Simulation summary

YAuZn<sub>4</sub> (P-6m2)
functional: r²SCAN
electric field gradient V<sub>zz</sub> at Y: 3.72 ×10²¹ V/m²
asymmetry parameter of the electric field gradient at Y: 0.00

Ti<sub>6</sub>Nb<sub>2</sub>Mo (P-3m1)
functional: r²SCAN
fractional change in magnetic moment per fractional change in volume: 2.09
bulk modulus −V(∂P/∂V): 130 GPa

Ba4MnGa2S6F4 (Cmce)
functional: r²SCAN
effective mass of electrons: 5.30 m0

Mg3Cu8In (R3m)
functional: r²SCAN
average Mg Bader charge: 1.57 e
average Cu Bader charge: -0.60 e
average In Bader charge: 0.05 e

Hf<sub>4</sub>PdCu (P4/mmm)
functional: r²SCAN
C11: 222 GPa
C12: 61.4 GPa
C13: 123 GPa
C33: 154 GPa
C44: 73.9 GPa
C66: 52.8 GPa

Sc<sub>2</sub>ZrAs<sub>2</sub> (P4/mbm)
functional: r²SCAN
lightness (L*): 72
CIELAB red-green coordinate a*: 0.00
colour coordinate b*: 4
C* (CIELAB color): 4

Pd<sub>2</sub>Pt<sub>4</sub>Ag (C2/m)
functional: r²SCAN
resistivity–mean free path product along the worst axis: 13.8 ×10⁻¹⁶ Ω m²

Hf<sub>4</sub>CoRh<sub>3</sub> (I4/mmm)
functional: r²SCAN
plasma frequency ω<sub>p</sub>: 4.16 eV
Fermi-surface rms average of v<sub>F</sub>: 3.92 ×10⁵ m/s
ρ<sub>0λ</sub> product: 12.5 ×10⁻¹⁶ Ω m²
smallest principal plasma frequency: 3.68 eV
largest intraband plasma frequency: 4.39 eV
resistivity–mean free path product along the best axis: 11.9 ×10⁻¹⁶ Ω m²